DFT results

Compound & Case & Functional & Remark & Result \\
\hline
Ir self-adatom on Ir(100) & - & DFT (PBEsol) & the same calculation in r2SCAN+rVV10 missed its lab check on metal adatoms & E_ads (vs. isolated atom, negative = bound) -7.393 eV \\
In ad-cluster of 3 atoms on Mo(110) & adsorption only, no surface reaction & DFT (PBEsol) & the same calculation in r2SCAN+rVV10 missed its lab check & energy of the heaped or upright form less the flat-lying form 1.40 eV \\